tetragonal NaMg2AlS4 (No. 121); r²SCAN+D3(BJ); E_form -1.6 eV/atom
tetragonal Ta5Hg (No. 123); HSE06 hybrid DFT; V/N 19 Å³ per atom
TaNi2Ag (P4/mmm), on the lattice of VNi2Ag; DFT-LDA (remark: doubtful); mean Fermi velocity ⟨vF⟩ 4.192 10⁵ m/s
monoclinic InAu2Sb (No. 6), -1.5% uniaxial deformation along [010]; WC; average DOS within approximately ±0.2 eV of the Fermi level 0.402 states/eV per atom; mean Fermi velocity ⟨vF⟩ 8.941 10⁵ m/s
orthorhombic AgZnCl3 (No. 36); rVV10; electron effective mass 0.33 m₀
monoclinic K2ThGeSeS3 (No. 6), with the lattice vectors of K2ThSnSeS3; HSE06 hybrid DFT; calculated energy band gap 2.6 eV
monoclinic Ca6Se3O2 (No. 12); GW (G0W0@HSE06); calculated energy band gap 1.4 eV
monoclinic TaW2Mo (No. 12); EAM (force field); wavenumber of the lowest-lying optical phonon at the Brillouin zone centre (negative if imaginary) 105.7 1/cm